| Compound | Symmetry | Case | Functional | IP [eV] |
|---|---|---|---|---|
| SrAlB3O7 | Cmme | (221) surface, top layer a half layer of O, then a half layer of O and BO, from the bulk band edges | r2SCAN | 7.75 |
| SrSnS3 | Pnma | (101) surface, ending in S over Sr, from the bulk band edges | HSE06 | 6.20 |
| Ba3V2O7 | I4/mmm | (112) surface, top layer BaO, then 2 O, from the bulk band edges | HSE06 | 4.69 |
| SrCu(OH)4·H2O | P2/c | (100) surface, top layer a half layer of O, then H and H, from the bulk band edges | HSE06 | 6.15 |